Simulation summary

When a Si atom (bonded to 3 O at 1.63 to 1.64 Å and 1 N at 1.72 Å; bonded to the added O; 2.7 Å into the amorphous Si4O5N2 from the interface) at an N dangling bond (backed by two Si) with O in place of the N (charge 0; 3.6 Å into the amorphous Si4O5N2 from the interface) in a stack of (001)Si/Si4O5N2 structure is calculated with HSE06 ΔSCF (remark: atoms' shifts narrowly missed their lab check; one small model of the interface; the frozen core made Si's shifts 12% too large in test molecules; includes this model's interface dipole), the ΔBE(Si 2p) vs. the interior mean of defect-free Si is 3.38 eV. We ran r2SCAN ΔSCF on HSE06 geometries on a Si atom (bonded to 3 O at 1.63 to 1.65 Å and 1 N at 1.71 Å; 0.0 Å from the defect's centre; 1.0 Å into the amorphous Si3N4 from the interface) at a regular Si atom (as a self-trapping site) (charge -2; 1.0 Å into the amorphous Si3N4 from the interface) in a stack of SiO2 on Si3N4 (remark: atoms' shifts narrowly missed their lab check; one small model of the interface; a lower structure may be missing; the frozen core made Si's shifts 12% too large in test molecules) and found that its silicon 2p binding energy minus its average over the interior of the amorphous Si3N4 lacking the defect is -0.43 eV. We ran HSE06 ΔSCF on a Si atom (bonded to 1 H at 1.60 Å, 1 O at 1.61 Å and 2 Si at 2.29 to 2.33 Å; bonded to the added H; 1.2 Å into the Si from the interface) at interstitial H (charge +1; 1.7 Å into the Si from the interface) in a stack of (110)Si/SiO2 structure (remark: atoms' shifts narrowly missed their lab check; one small model of the interface; the frozen core made Si's shifts 12% too large in test molecules) and found that its Si 2p chemical shift relative to the same atom in the absence of the defect is 1.41 eV. We ran r2SCAN ΔSCF on HSE06 geometries on an added Si atom (bonded to 3 N at 1.85 to 1.93 Å; 0.6 Å into the GaN from the interface at the Ga face (0001) of GaN) at a Ga dangling bond (backed by three N) with Si in place of the Ga (charge 0; 0.6 Å into the GaN from the interface at the Ga face (0001) of GaN) in a stack of SiO2 on the polar faces of GaN (remark: atoms' shifts narrowly missed their lab check; one small model of the interface; the frozen core made Si's shifts 12% too large in test molecules; includes this model's interface dipole) and found that its silicon 2p binding energy minus its average over the interior of the amorphous SiO2 lacking the defect is -2.76 eV.